DFT results

According to r2SCAN+rVV10, one N2 molecule in amorphous-phase Y2Si2O7 (at one cell's bottleneck, in a ring of 4 Y, 2 Si and 6 O atoms, centred 1.15 Å from the nearest atom of the undisturbed glass, closest contact N to O 2.32 Å) (remark: a learned potential made the glass; bonds of the glass change; a lower path may be missing) has a jump length across the barrier of 5.6 Å, a maximum net displacement of a glass atom in the jump over the barrier of 0.5 Å, a saddle-point energy of that single hop relative to its higher-energy endpoint (lower-precision settings) of 1.82 eV and a hopping barrier for that one jump from its deeper minimum, using coarser settings of 2.37 eV.

According to r2SCAN+rVV10, one CO molecule in amorphous-phase GeSe2 (closest guest–host pair C···Se at 3.03 Å, in one cell's bottleneck centred 2.15 Å from the nearest atom of the glass without the guest) (remark: a learned potential made the glass) has a jump length across the barrier of 5.5 Å, a maximum net displacement of a glass atom in the jump over the barrier of 1.2 Å, a saddle-point energy of that single hop relative to its higher-energy endpoint (lower-precision settings) of 0.01 eV and a hopping barrier for that one jump from its deeper minimum, using coarser settings of 0.69 eV.

According to r2SCAN+rVV10, one Ar atom in amorphous-phase Ga2O3 (at one cell's bottleneck, in a ring of 5 Ga and 5 O atoms, centred 1.67 Å from the nearest atom of the undisturbed glass, closest contact Ar to O 2.36 Å) (remark: a learned potential made the glass; bonds of the glass change; a lower path may be missing; the top is approximate, as no saddle converged) has a jump length across the barrier of 3.9 Å, a maximum net displacement of a glass atom in the jump over the barrier of 0.7 Å, a saddle-point energy of that single hop relative to its higher-energy endpoint (lower-precision settings) of 0.20 eV and a hopping barrier for that one jump from its deeper minimum, using coarser settings of 2.45 eV.

At the r2SCAN+rVV10 level, one Cl2 molecule in SiO2 glass of ordinary density modelled by the bond-switching method (at one cell's bottleneck, in a ring of 8 Si and 8 O atoms, centred 2.34 Å from the nearest atom of the undisturbed glass, closest contact Cl to O 2.75 Å) (remark: the glass is a bond-switching model) shows a jump length across the barrier of 2.1 Å, a maximum net displacement of a glass atom in the jump over the barrier of 0.2 Å, a saddle-point energy of that single hop relative to its higher-energy endpoint (lower-precision settings) of 0.31 eV and a hopping barrier for that one jump from its deeper minimum, using coarser settings of 0.79 eV.